With mBEEF, we obtain for bromine substituting for sulfur in Bi3STe2 (space group P-3m1) (substituted fraction x = 1/6) (remark: doubtful: it includes the strain energy of another functional's geometry) a substitutional energy of -0.36 eV.

With HISS, we obtain for the (11-20) surface of RuCoNi2 (space group P-6m2) (3.8 Å film) (remark: doubtful: the run may have ended in a false, metastable or unconverged electronic or spin state) a total magnetic moment per atom of 1.57 μ_B/atom.

With PBEsol, we obtain for sulfur substituting for tellurium in BeTe (space group P4_2/mnm) (substituted fraction x = 1/16) a substitutional energy of -1.08 eV.

Calculations on a (001) thin film of ScSe2 (t ≈ 10 Å, outermost Se atoms replaced with Te) with r²SCAN yield a conduction band minimum below the vacuum level of 3.84 eV.

With r²SCAN, we obtain for an AuNiY(001) slab (space group P2_1/c) (10.3 Å thick) a near-Fermi-level density of states (DOS, window half-width ≈ 0.2 eV) of 0.633 states/eV per atom.

Calculations on phosphorus substituting for arsenic in a sheet of AsInS3 (substituted fraction x = 1/4) with HSEsol yield a conduction band minimum below the vacuum level of 4.68 eV.

Calculations on a neutral vacancy on the selenium sublattice (site 1 of 4) in Al2Mg3Se6 (space group R3) (33-atom supercell, referenced to the pure elements) with PET-OMat-S (machine-learned potential) yield a formation enthalpy of 3.61 eV.

With r²SCAN, we obtain for an AuPSr(001) slab (space group P2_13) (6.5 Å thick) an E_vac − E_VBM of 3.57 eV.

With r²SCAN, we obtain for Cd5SeTe4 (space group I-4m2) a lattice constant a of 4.584 Å and a c-axis lattice parameter of 32.26 Å.

Calculations on orthorhombic BCr2 with HSE06 (remark: doubtful: it includes the strain energy of another functional's geometry) yield an E_f of 0.32 eV per atom.

With PBEsol, we obtain for SnSeTe (space group C2) a photon energy at which the absorption coefficient reaches 10 μm⁻¹ of 0.870 eV, a spectral reflectance at 589 nm of 53.77 %, an index of refraction n for 589 nm light of 2.739, an imaginary part of the refractive index at 589 nm of 3.117, an index of refraction n for 193 nm light of 1.297 and an imaginary part of the refractive index at 193 nm of 1.903.

With PBEsol, we obtain for a (100) thin film of Ni4Pd4Rh (film thickness ~8 Å, plane indexed on the ordered lattice, Co replacing the outermost Ni atoms) a mean NN distance of 2.484 Å, a distance between the outermost atomic planes of 6.727 Å and a distance from a substituted site to the nearest host atom in the film of 2.410 Å.

With HSE06, we obtain for In4STe3 (space group Fmm2) a volumetric mass density of 5.723 g cm⁻³, a mean NN distance of 2.870 Å, a lattice constant a of 7.045 Å, a b lattice parameter of 11.97 Å, a c-axis lattice parameter of 12.03 Å and an average distance from Te to its 2 nearest neighbors of 2.821 Å.

Calculations on a Fe3Pd2Rh(100) slab (space group Cmmm) (5.7 Å thick) with PBEsol yield a surface energy γ of 2.28 J/m².

Calculations on Co2NiPtTi2W2 (space group Cmmm) with optPBE-vdW yield an atomic volume of 13.8 Å³/atom.

With r²SCAN, we obtain for neutral copper on the indium site in CuIn3La3Pd2 (space group P31m) (27-atom supercell, referenced to the pure elements) a formation enthalpy of 1.36 eV.

Calculations on the (0001) surface of hexagonal TbH3O3 (space group P63/m) (7.0 Å film) with HSE06 yield a total magnetic moment per atom of 0.86 μ_B/atom.

Calculations on BrCuI3In (space group P1) with DD-RSH-CAM yield a calculated maximum gap around the Fermi energy of 4.213 eV and a calculated ε(lowest unoccupied) − ε(highest occupied) of 4.213 eV.

With r²SCAN, we obtain for an Al5PSb4(11-20) slab (space group R3m) (6.4 Å thick) an E_vac − E_VBM of 5.27 eV.

With r²SCAN, we obtain for a neutral vacancy on the zinc sublattice in Hf5Zn (space group P4/mmm) (periodic cell with 24 atoms) a near-Fermi-level density of states (DOS, window half-width ≈ 0.4 eV) of 1.056 states/eV per atom.

Calculations on an In4NiSr(110) slab (space group Cmcm) (8.6 Å thick) with r²SCAN yield a surface energy γ of 0.86 J/m².

With PBEsol, we obtain for MoTa (space group Pmmm) an atomic volume of 16.3 Å³/atom.

With r²SCAN, we obtain for a neutral vacancy on the magnesium sublattice (site 1 of 3) in CdMg3O7Zn3 (space group R3m) (42-atom supercell, referenced to the pure elements) a formation enthalpy of 8.89 eV.

With PBEsol, we obtain for zirconium substituting for tantalum (6-fold site) in C2Ta3 (space group R-3m) (substituted fraction x = 1/21) a substitutional energy of -0.53 eV.